DFT results

formula & system & theory & electron affinity [eV] \\
\hline
(001)-oriented Ruddlesden-Popper K$_{3}$Zn$_{2}$F$_{7}$ surface & F termination above K, from the bulk band edges & HSE06 & 0.34 \\